Simulation summary

CaPt3Si (space group I4mm) by SevenNet-l3i5 (machine-learned potential) → C44 38.45 GPa, Poisson's ratio (Voigt–Reuss–Hill average) 0.372, vL (polycrystal) 3.939 km/s, S-wave velocity of the polycrystalline material 1.779 km/s, Debye temperature derived from elastic moduli 227.8 K
La₂RuIrP₂O₂ (space group P-4m2), neutral missing P atom, 32-atom cell, from the pure elements by PET-OMAD-S (machine-learned potential) → ΔEf 3.04 eV
Pt₄In₇Fe (space group Immm), close pair by PET-OMat-S (machine-learned potential) → pair association energy (negative favors association) -0.005 eV
CoIr₂Ni₃GeSi₅ (space group Pmm2) by PBEsol+DMFT → maximum long-time d-shell magnetic moment in the paramagnetic phase 0.353 Bohr magnetons, maximum equal-time d-shell moment 1.363 Bohr magnetons, mass enhancement factor 1.505